1. YbH2 (Pnma), (100) surface, 11.3 Å film: GGA-PBEsol (remark: 4f levels left out) ionisation energy 5.4 eV
2. Ta2O5 (Cmmm), (010) surface, 12.9 Å film: GGA-PBE ionisation energy 5.5 eV
3. tetragonal PtS(101) slab, d_slab = 15.1 Å: r²SCAN ionisation energy 5.6 eV
4. NaNO2 (Imm2), (100) surface, 5.3 Å film: LAK ionisation energy 5.6 eV
5. CsCl-type CsH(110) slab (Pm-3m, no. 221), d_slab = 21.8 Å: HSE ionisation energy 3.5 eV
6. In5As3Sb2 (I-4m2), (100) surface, 6.7 Å film: r²SCAN ionisation energy 4.8 eV
7. In3GaAlSb5(11-20) slab (R3m, no. 160), d_slab = 9.0 Å: r²SCAN ionisation energy 4.9 eV
8. InSc2N3(11-20) slab (P3m1, no. 156), d_slab = 5.2 Å: LDA ionisation energy 4.3 eV